Computed values

At the r²SCAN level, copper vanadium oxide (CuV8O20) (Amm2, #38) shows a volume per atom of 13 A^3/atom. According to r²SCAN, Ni3SiW2 Laves phase (remark: the magnetic order is undecided) has a net magnetic moment μ of 0.3 μ_B/atom.